Computed values

α-quartz silica, Hf at the Si position neighboring H at an interstitial site, in its lowest form at each charge; DD-r2SCAN (remark: not checked against measurements); lowest principal elastic dipole moment at charge +1 and E_F = E_v (positive sign: defect expands the lattice): -1.5 eV; intermediate principal value of the elastic dipole tensor (positive = expansive) for charge state +1, Fermi level at the VBM: 4.7 eV; elastic dipole tensor, max. principal value (q = +1, E_F at VBM, > 0 for expansion): 9.2 eV
cubic diamond (carbon), Mg-vacancy complex, in its lowest form at each charge; r2SCAN (remark: the spin is unsure); lowest principal elastic dipole moment at charge -1 and E_F = E_v (positive sign: defect expands the lattice): 5.4 eV; intermediate principal value of the elastic dipole tensor (positive = expansive) for charge state -1, Fermi level at the VBM: 17.4 eV; elastic dipole tensor, max. principal value (q = -1, E_F at VBM, > 0 for expansion): 29.4 eV
rutile tin dioxide [#136], Ta at the Sn position neighboring Zn at the Sn position, in its lowest form at each charge; HSEsol (remark: not checked against measurements); lowest principal elastic dipole moment at charge -1 and E_F = E_v (positive sign: defect expands the lattice): -3.2 eV; intermediate principal value of the elastic dipole tensor (positive = expansive) for charge state -1, Fermi level at the VBM: -2.0 eV; elastic dipole tensor, max. principal value (q = -1, E_F at VBM, > 0 for expansion): 1.8 eV
Si2N2O [Cmc21], Al on Si's site next to B on Si's site, in its lowest form at each charge; HSE06 (remark: the supercell may bias an open shell's anisotropy; not checked against measurements); algebraically smallest eigenvalue of P_ij, the elastic dipole tensor, in the 0 charge state (positive if the crystal expands): -5.4 eV; intermediate principal elastic dipole component, charge 0 (sign convention: positive = expansive): -0.4 eV; largest eigenvalue of the defect force-dipole tensor at charge 0 (positive when the defect expands the lattice): 0.5 eV